DFT-PBEsol gives InGaAl6As8 (P1, No. 1) an average bond length from In to its 4 closest atoms of 2.597 Å.
DFT-PBEsol gives YInGa2Al2N6 (Cm, No. 8) an average bond length from In to its 4 closest atoms of 2.105 Å and an average bond length from Y to its 4 closest atoms of 2.172 Å.